{"compound": "Li₂CdSiO₄", "space_group": "Pmn2₁, no. 31", "system": "point defect Bi(Si), 1-in-4 replacement", "method": "hybrid DFT (HSE06)", "computed ε(lowest unoccupied) − ε(highest occupied) [eV]": 1.258, "total magnetic moment per cell [μ_B]": 1, "max. atomic spin moment m_s [μ_B]": 0.237}
{"compound": "ScIn2Ga2N5", "space_group": "Cm", "system": "neutral In interstitial, 30-atom cell", "method": "MGGAC", "computed ε(lowest unoccupied) − ε(highest occupied) [eV]": 0.000}
{"compound": "ordered Ta₀.₅Nb₀.₅As₀.₅P₀.₅", "space_group": "P1, no. 1", "system": "point defect Ge(P) (next to 2 Nb and 4 Ta), 1-in-12 replacement", "method": "hybrid DFT (HSE06)", "computed ε(lowest unoccupied) − ε(highest occupied) [eV]": 0.000}
{"compound": "TlSe-type In₀.₅Ga₀.₅Te", "system": "point defect Si(In), 1-in-8 replacement", "method": "hybrid DFT (HSE06)", "computed ε(lowest unoccupied) − ε(highest occupied) [eV]": 0.000}